Simulation summary

Task: estimate the DFT-HSE06 result for a neutral native Mn interstitial in orthorhombic Au₁₄MnGe [Amm2, orthorhombic] (32-atom supercell).
Answer: density of states N(E) averaged over approximately EF ± 0.4 eV 0.254 states/eV per atom, DOS spin polarization near EF 0.77 %, net μ_spin per cell 13.48 Bohr magnetons and largest on-site spin moment 4.483 Bohr magnetons

Task: estimate the vdW-DF2 result for orthorhombic ScY₃Ge₈ [C222, orthorhombic].
Answer: calculated energy gap 0.00 eV

Q: What does AM05 give for Na3VO3S [R3c]?
A: The calculated largest gap near EF is 3.034 eV and the calculated ε(lowest unoccupied) − ε(highest occupied) is 3.034 eV.

Task: estimate the DFT-PBEsol result for a (112̄0)-oriented slab of NaKGe₂As₂ (~8 Å thick).
Answer: electron affinity χ 2.70 eV

Task: estimate the DFT-PBEsol result for Ti3NSe [Cmcm].
Answer: Debye temperature (elastic) 531.4 K

Task: estimate the DFT-r2SCAN result for orthorhombic Sc₄Sb₃Te [Cmmm, orthorhombic].
Answer: density of states N(E) averaged over approximately EF ± 0.4 eV 0.342 states/eV per atom

Q: What does DD-PBE0 give for S substituting for O (next to 1 Ti and 3 Zn) in Zn2TiO4 [P4322] (1 in 16)?
A: The calculated largest gap near EF is 3.563 eV and the calculated ε(lowest unoccupied) − ε(highest occupied) is 3.563 eV.
When undoped Zn2TiO4 (cubic inverse spinel, Fd-3m) is measured, the optical gap is 3.56 eV (direct Tauc plot, phase assigned within multiphase powder, diffuse reflectance Tauc plot).

Task: estimate the DFT-HSE06 result for the (100) surface of BaIrSnGe [P4/nmm] (10.5 Å film) (remark: doubtful: it includes the strain energy of another functional's geometry).
Answer: specific surface energy 0.67 J/m²